Simulation summary

DFT (r2SCAN) predicts that an O atom (bonded to 2 In, 1 Ga and 1 Zn; 2.64 Å from the defect) at an O vacancy holding one H (charge -1; as H on metal; the missing O was bonded to 3 In and 1 Zn; nearest metals Zn at 1.7 Å, In at 2.0 Å, In at 2.3 Å, In at 2.3 Å and Zn at 3.0 Å) in a-InGaZnO4 (remark: such values missed their lab check; a learned potential made the glass; it may ionize in a larger cell; metals trap two of the electrons, and in HSE06 such forms are almost never as stable as charge +1) has an oxygen-17 quadrupolar coupling C_Q of 3.60 MHz and a η (EFG) of 0.89.